## 2H-MoSe2 (P63/mmc) with P on 2.08% of the Se sites (6.7×10²⁰ cm⁻³), bulk layered crystal, periodic array of neutral dopants, at the undoped r2SCAN+rVV10 lattice, no spin-orbit coupling
LAK on r2SCAN+rVV10 geometries results
remark: not checked against measurements
free-hole count per dopant: 1

## 2H-WS2:Ta (P63/mmc, [Ta] = 7.7×10²⁰ cm⁻³, 4.17% of W sites), layered crystal in bulk form, neutral dopant superlattice, r2SCAN+rVV10 cell parameters of the undoped host, SOC excluded
HSE06 on r2SCAN+rVV10 geometries results
remark: not checked against measurements
free-hole count per dopant: 1
computed undoped band-gap energy Eg0: 1.576 eV

## heavily gallium-doped silicon (Fd-3m, 3.12% of sites substituted, 1.5×10²¹ cm⁻³), periodic neutral impurities, r2SCAN lattice of the undoped host, spin-orbit coupling neglected
DFT-r2SCAN results
remark: not checked against measurements
free-hole count per dopant: 1

## heavily B-doped Si3Ge (P-4m2) with 3.12% substitution on the Ge sublattice (3.8×10²⁰ cm⁻³), periodically doped ordered alloy, neutral impurities, r2SCAN cell parameters from before doping, excluding SOC
LAK on r2SCAN geometries results
remark: not checked against measurements
free-hole count per dopant: 1

## 3C-SiC (space group F-43m) doped with 3.0×10²¹ cm⁻³ B occupying 6.25% of the C sites, periodic neutral impurities, r2SCAN lattice of the undoped host, spin-orbit coupling neglected
TASK on r2SCAN geometries results
remark: not checked against measurements
free-hole count per dopant: 1

## 2H-phase MoTe2 (P63/mmc) with 12.5% substitution of Ta for Mo (dopant density 1.6×10²¹ cm⁻³), layered crystal in bulk form, neutral dopant superlattice, r2SCAN+rVV10 cell parameters of the undoped host, SOC excluded
r2SCAN on r2SCAN+rVV10 geometries results
remark: not checked against measurements
free-hole count per dopant: 1

## heavily Ga-doped Si3Ge (P-4m2) with 6.25% substitution on the Ge sublattice (7.5×10²⁰ cm⁻³), periodically doped ordered alloy, neutral impurities, r2SCAN cell parameters from before doping, excluding SOC
LAK on r2SCAN geometries results
remark: not checked against measurements
free-hole count per dopant: 1

## 3C-SiC:B (F-43m, 0.926% of Si sites, [B] = 4.5×10²⁰ cm⁻³), periodic neutral impurities, r2SCAN lattice of the undoped host, spin-orbit coupling neglected
TASK on r2SCAN geometries results
remark: not checked against measurements
free-hole count per dopant: 1

## heavily cadmium-doped InAs (F-43m, 1.1×10²¹ dopant atoms/cm³ on 6.25% of the indium sites), periodic doping, neutral charge state, lattice vectors held at pristine r2SCAN+rVV10 values, SOC off
LAK on r2SCAN geometries results
remark: not checked against measurements
free-hole count per dopant: 1

## 2H-MoSe2 (P63/mmc) with Nb on 2% of the Mo sites (3.2×10²⁰ cm⁻³), bulk layered crystal, periodic array of neutral dopants, at the undoped r2SCAN+rVV10 lattice, no spin-orbit coupling
LAK on r2SCAN+rVV10 geometries results
remark: not checked against measurements
free-hole count per dopant: 1

## 3C-SiC (space group F-43m) doped with 1.8×10²¹ cm⁻³ Al occupying 3.7% of the Si sites, periodic neutral impurities, r2SCAN lattice of the undoped host, spin-orbit coupling neglected
HSE06 on r2SCAN geometries results
remark: not checked against measurements
free-hole count per dopant: 1
computed undoped band-gap energy Eg0: 2.224 eV

## heavily B-doped Si3Ge (P-4m2) with 1.56% substitution on the Ge sublattice (1.9×10²⁰ cm⁻³), periodically doped ordered alloy, neutral impurities, r2SCAN cell parameters from before doping, excluding SOC
TASK on r2SCAN geometries results
remark: not checked against measurements
free-hole count per dopant: 1

## Si3Ge (P-4m2) with In on 12.5% of the Ge sites (1.5×10²¹ cm⁻³), ordered alloy, periodic array of neutral dopants, at the undoped r2SCAN lattice, no spin-orbit coupling
HSE06 on r2SCAN geometries results
remark: not checked against measurements
free-hole count per dopant: 1
computed undoped band-gap energy Eg0: 0.905 eV

## InP (F-43m) with Mg on 6.25% of the In sites (1.2×10²¹ cm⁻³), periodic array of neutral dopants, at the undoped r2SCAN+rVV10 lattice, no spin-orbit coupling
HSE06 on r2SCAN geometries results
remark: not checked against measurements
free-hole count per dopant: 1
computed undoped band-gap energy Eg0: 1.389 eV

## 4H-SiC (P63mc) with B on 1.56% of the Si sites (7.6×10²⁰ cm⁻³), periodic array of neutral dopants, site beside 4 C (hexagonal), at the undoped r2SCAN lattice, site symmetry 3m, no spin-orbit coupling
HSE06 on r2SCAN geometries results
remark: not checked against measurements; another form is close in energy, and other methods may prefer it
free-hole count per dopant: 1

## 2H-phase MoSe2 (P63/mmc) with 12.5% substitution of Nb for Mo (dopant density 2.0×10²¹ cm⁻³), layered crystal in bulk form, neutral dopant superlattice, r2SCAN+rVV10 cell parameters of the undoped host, SOC excluded
HSE06 on r2SCAN+rVV10 geometries results
remark: not checked against measurements
free-hole count per dopant: 1
computed undoped band-gap energy Eg0: 1.388 eV

## 2H-phase WS2 (P63/mmc) with 12.5% substitution of V for W (dopant density 2.3×10²¹ cm⁻³), layered crystal in bulk form, neutral dopant superlattice, r2SCAN+rVV10 cell parameters of the undoped host, SOC excluded
r2SCAN on r2SCAN+rVV10 geometries results
remark: not checked against measurements
free-hole count per dopant: 1

## SiGe (F-43m) with B on 1.56% of the Si sites (3.7×10²⁰ cm⁻³), ordered alloy, periodic array of neutral dopants, at the undoped r2SCAN lattice, no spin-orbit coupling
DFT-r2SCAN results
remark: not checked against measurements
free-hole count per dopant: 1

## 2H-WSe2 (P63/mmc) with As on 1.56% of the Se sites (5.0×10²⁰ cm⁻³), bulk layered crystal, periodic array of neutral dopants, at the undoped r2SCAN+rVV10 lattice, no spin-orbit coupling
r2SCAN on r2SCAN+rVV10 geometries results
remark: not checked against measurements
free-hole count per dopant: 1

## 2H-MoS2:As (P63/mmc, [As] = 7.7×10²⁰ cm⁻³, 2.08% of S sites), layered crystal in bulk form, neutral dopant superlattice, r2SCAN+rVV10 cell parameters of the undoped host, SOC excluded
HSE06 on r2SCAN+rVV10 geometries results
remark: not checked against measurements
free-hole count per dopant: 1
computed undoped band-gap energy Eg0: 1.489 eV

## 1.5×10²¹ cm⁻³ Al-doped Si3Ge (P-4m2 host, Ge-site dopant fraction 12.5%), periodically doped ordered alloy, neutral impurities, r2SCAN cell parameters from before doping, excluding SOC
LAK on r2SCAN geometries results
remark: not checked against measurements
free-hole count per dopant: 1

## heavily thallium-doped SiGe (F-43m, 1.5×10²¹ dopant atoms/cm³ on 6.25% of the silicon sites), periodically doped ordered alloy, neutral impurities, r2SCAN cell parameters from before doping, excluding SOC
TASK on r2SCAN geometries results
remark: not checked against measurements
free-hole count per dopant: 1

## F-43m InAs host with zinc incorporated at 3.7% of the indium lattice positions (6.6×10²⁰ cm⁻³), periodic doping, neutral charge state, lattice vectors held at pristine r2SCAN+rVV10 values, SOC off
DFT-r2SCAN results
remark: not checked against measurements
free-hole count per dopant: 1

## Cd-substituted GaN (P63mc, Ga-site dopant fraction 2.08%, dopant density 9.2×10²⁰ cm⁻³), periodic neutral impurities, r2SCAN lattice of the undoped host, spin-orbit coupling neglected
TASK on r2SCAN geometries results
remark: not checked against measurements
free-hole count per dopant: 1